Compound; Case; Theory; Remark; Result
Y2O3 glass; one N2 molecule; transition-state theory on r²SCAN on r²SCAN+rVV10 geometries; "not checked against measurements; a learned potential made the glass; uncertain by an order of magnitude or more; a real film may be far more permeable; in some cells the gas is partly an ion, which semilocal DFT favours, or a lower path may be missing, or one of the path's saddles is unconfirmed, so the barrier may be too low"; "lg P at 25 °C (permeability P in mol/(m·s·Pa), dilute permeant, median over 5 cells) -78.1; lg P at 200 °C (permeability P in mol/(m·s·Pa), dilute permeant, median over 5 cells) -55.1; lg P at 400 °C (permeability P in mol/(m·s·Pa), dilute permeant, median over 5 cells) -43.3"
a-SiOₓ (x = 1.75, Si40O70 model); one triplet O2 molecule, at one cell's bottleneck, in a ring of 7 Si and 6 O atoms, centred 2.16 Å from the nearest atom of the undisturbed glass, closest contact O to O 2.48 Å; transition-state theory on r²SCAN+rVV10; "not checked against measurements; the glass is a bond-switching model; the search can miss sites where the gas takes an electron or reacts; uncertain by an order of magnitude or more; a real film may be far more permeable"; "base-10 logarithm of the gas permeability of that cell in mol/(m·s·Pa) at 200 °C in the dilute limit -24.5; base-10 logarithm of the gas permeability of that cell in mol/(m·s·Pa) at 400 °C in the dilute limit -21.7; base-10 logarithm of the gas permeability of that cell in mol/(m·s·Pa) at 900 °C in the dilute limit -18.9"